crystal & case & theory & remark & result \\
\hline
surface reaction cyclo[C(C(C)(CH$_{2}$))CCC(CH$_{3}$)(O)CHCH](a) → cyclo[C(C(C)(CH))CCC(CH$_{3}$)(O)CHCH](a) + H(a) on the Ru(10$\bar{1}$1) facet & - & r²SCAN+rVV10//rev-vdW-DF2 & not checked against measurements & energy of reaction with all species adsorbed separately -0.01 eV \\
the reaction CH2* → CH* + H* on Cu(111) & - & rev-vdW-DF2 & not checked against measurements & energy of reaction with all species adsorbed separately 0.42 eV \\
dissociation of adsorbed acac into adsorbed CH$_{3}$C(O)CHC(CH$_{2}$)O and H on Ni(111) & acac: acetylacetonate & optB88-vdW//rev-vdW-DF2 & not checked against measurements & energy of reaction with all species adsorbed separately 0.00 eV \\
bare W(110) & reaction SiH3(NiPr2) → SiH3* + NiPr2* (SiH3(NiPr2) = (diisopropylamino)silane) at a full inhibitor layer of butanethiol (bound by BuSH → C4H9* + S* + ½ H2; 2.7 per nm²), 1.48 nm² cell & optB88-vdW//r²SCAN+rVV10 & not checked against measurements; the inhibitors move aside, over an unknown barrier & final-state energy with products adsorbed, relative to reactants at infinite separation 0.24 eV \\
non-crystalline HfO$_{2}$ with 6.7 surface OH groups per square nanometer & reaction O-H* + Hf(NEtMe)4 → O-Hf(NEtMe)3* + HNEtMe (Hf(NEtMe)4 = tetrakis(ethylmethylamido)hafnium) at a full inhibitor layer of butanethiol (bound by BuSH + OH* → C4H9S* + H2O; 3.3 per nm²), 1.19 nm² supercell & r²SCAN+rVV10 & not checked against measurements; a surface atom is drawn up, over an unknown barrier; one patch of a glass that a learned potential made & final-state energy with products adsorbed, relative to reactants at infinite separation -0.50 eV \\
dissociation of adsorbed CH$_{3}$CH(CH$_{3}$)OH into adsorbed CH$_{3}$CH(CH$_{3}$)O and H on Mo(110) & - & RPBE//rev-vdW-DF2 & not checked against measurements & energy of reaction with all species adsorbed separately -1.34 eV \\
non-crystalline Al$_{2}$O$_{3}$ with 7.2 surface OH groups per square nanometer & reaction O-H* + HfCp(OMe)3 → O-Hf(C5H5)(OMe)2* + MeOH (HfCp(OMe)3 = (cyclopentadienyl)trimethoxohafnium), 1.11 nm² supercell & ωB97M-V//r²SCAN+rVV10 & not checked against measurements; one patch of a glass that a learned potential made; the slab has a lower form & final-state energy with products adsorbed, relative to reactants at infinite separation -2.03 eV; net reaction energy with reactants and products at infinite separation -1.72 eV; byproduct desorption energy, E$_{des}$ 0.31 eV \\
dissociation of adsorbed NH$_{2}$NH into adsorbed NHNH and H on Rh(111) & - & r²SCAN+rVV10//rev-vdW-DF2 & not checked against measurements; the slab's lower magnetic state isn't used & energy of reaction with all species adsorbed separately 0.26 eV \\